Calculations on ordered In<sub>0.5</sub>Al<sub>0.5</sub>WO<sub>4</sub> (No. 164) with EV93 yield a median photon energy hν for optical transitions of 7.500 eV.
Calculations on Ag4 Al1 Cu3 (No. 139) with r2SCAN yield a DOS within ~0.2 eV of E<sub>F</sub> of 0.284 states/eV per atom.
Calculations on ordered Cs<sub>0.5</sub>Na<sub>0.5</sub>BiTi<sub>2</sub>O<sub>6</sub> (No. 38) with mBEEF (remark: doubtful: it includes the strain energy of another functional's geometry) yield a heat of formation of -2.60 eV atom⁻¹.
With PBEsol, we obtain for NpN (P63/mmc) a ΔE relative to the B1 phase of 312.7 meV per atom, a Voigt-Reuss-Hill Poisson ratio ν<sub>VRH</sub> of 0.331, a polycrystalline P-wave velocity of 4.006 km/s, a v<sub>t</sub> (polycrystal) of 2.015 km/s and a Debye temperature from elastic constants of 279.1 K.
With LDA, we obtain for Sc6 Zn7 (No. 166) a DOS within ~0.4 eV of E<sub>F</sub> of 1.122 states/eV per atom.
With r2SCAN+D3(BJ), we obtain for C<sub>4</sub>H<sub>6</sub>Cl<sub>10</sub>Si<sub>4</sub> (No. 2) (external pressure of 8 GPa) a longest H bond length in the first coordination shell of 1.093 Å and a volumetric change of -25.00 %.
Calculations on Al4 La1 Os1 (No. 51) ((010) plane strained biaxially by +2.4%, remaining dimensions unchanged) with PBEsol yield a DOS within ~0.4 eV of E<sub>F</sub> of 0.428 states/eV per atom and an average in-plane normal stress (+ tensile, − compressive) of 4.475 GPa.
With MACE-MPA-0 (machine-learned potential), we obtain for Al1 Sb1 Sc2 (No. 63) an arithmetic mean of the Voigt and Reuss shear moduli of 32.59 GPa, an aggregate Young's modulus Y (VRH) of 82.73 GPa, a Voigt-Reuss-Hill Poisson ratio ν<sub>VRH</sub> of 0.270, a polycrystalline P-wave velocity of 4.977 km/s, a v<sub>t</sub> (polycrystal) of 2.796 km/s and a Debye temperature from elastic constants of 322.2 K.